Calculated properties

Crystal; Symmetry; Case; Functional; Density of states N(E) averaged over approximately EF ± 0.4 eV [states/eV per atom]
rhombohedral C5 Ti2 W1 Zr2; R-3m; at p = 12 GPa; DFT-r2SCAN; 0.222